Computed values

Co4Ni2Al5In (space group I4/mmm)
functional: r2SCAN
calculated band-gap energy: 0.00 eV